Calculated properties

Compound	Symmetry	Theory	Result
tetragonal Co2Fe5	I4/mmm, #139	r2SCAN	magnetic moment at the Co site 1.92 μ_B
tetragonal ZnAg3Sr2Ge4	P-4m2, #115	r2SCAN	Zn quadrupolar coupling magnitude 3.94 MHz; highest zero-field quadrupole resonance frequency of the Zn nuclei 1.18 MHz
Nb2CrRu	P4/mmm	r2SCAN	bulk elastic modulus 237 GPa
AgPtGaO4	Imma	r2SCAN	mean atomic volume 12.1 A^3/atom
orthorhombic Cr2LaCaO6	Pmn21, #31	r2SCAN+U	11 component of the elastic stiffness tensor in Voigt notation 281 GPa; 12 component of the elastic stiffness tensor in Voigt notation 129 GPa; 13 component of the elastic stiffness tensor in Voigt notation 142 GPa; 22 component of the elastic stiffness tensor in Voigt notation 310 GPa; 23 component of the elastic stiffness tensor in Voigt notation 133 GPa; 33 component of the elastic stiffness tensor in Voigt notation 329 GPa
orthorhombic ZnRu2YLa	Imm2, #44	r2SCAN	unscreened free-carrier plasma energy ħω_p 3.67 eV; minimum unscreened plasma energy over polarizations 3.41 eV; lowest-energy plasmon 12.43 eV; solar energy absorption of an opaque layer 42 %; fraction of daylight transmitted by a 10-nm-thick film 23 %; hyperbolic spectral bandwidth Δ(ħω) 0.00 eV
trigonal Mn2CaCsBr8	P-3, #147	r2SCAN+U+rVV10	mean net atomic charge of Cs from Bader analysis 0.87 e; mean net atomic charge of Ca from Bader analysis 1.56 e; mean net atomic charge of Mn from Bader analysis 1.33 e; mean net atomic charge of Br from Bader analysis -0.64 e
orthorhombic In2AgCa3	Cmmm, #65	r2SCAN	unscreened free-carrier plasma energy ħω_p 5.47 eV; minimum unscreened plasma energy over polarizations 5.14 eV; lowest-energy plasmon 10.56 eV; plasmonic figure of merit −ε′/ε″ at 633 nm 0.69; solar energy absorption of an opaque layer 33 %; fraction of daylight transmitted by a 10-nm-thick film 41 %
tetragonal Zn4NiMg5	P4/mmm, #123	r2SCAN	reflectance at a wavelength of 450 nm 76 %; reflectance at a wavelength of 550 nm 80 %; reflectance at a wavelength of 633 nm 82 %; reflectance at a wavelength of 650 nm 82 %
triclinic C16H14Cu2I2S2	P-1, #2	r2SCAN+rVV10	electron occupation of the 5p subshell per iodine atom 5.5; occupied I 5p band centre relative to the VBM -2.70 eV
Ca2CuRhN2	Pmmm	r2SCAN	DOS at EF 0.39 per eV per atom
Sr2Pd3CuGe4	P-4m2	r2SCAN	reflectance at a wavelength of 450 nm 40 %; reflectance at a wavelength of 550 nm 42 %; reflectance at a wavelength of 633 nm 56 %; reflectance at a wavelength of 650 nm 54 %
Fe2CoNi3	Cmmm	r2SCAN	free-carrier plasma frequency 6.54 eV; r.m.s. Fermi speed 5.99 ×10⁵ m/s; resistivity–mean free path product (ρλ) 9.26 ×10⁻¹⁶ Ω m²; minimum plasma energy ħω_p 6.45 eV; ωp,max 6.63 eV; resistivity–mean free path product along the best axis 8.56 ×10⁻¹⁶ Ω m²
monoclinic Pt5Ni7	C2/m, #12	r2SCAN	magnitude of the Pt spin magnetic moment with spin-orbit coupling 0.33 μ_B; total ms (with SOC) 7.59 μB per formula unit
orthorhombic PtRhWV	Pmmm, #47	r2SCAN	total DOS at the Fermi energy calculated with SOC 0.51 per eV per atom; binding energy per atom relative to free atoms (SOC included) 6.03 eV atom⁻¹
orthorhombic SnCo2Y2	Cmmm, #65	r2SCAN	DOS at EF 0.33 per eV per atom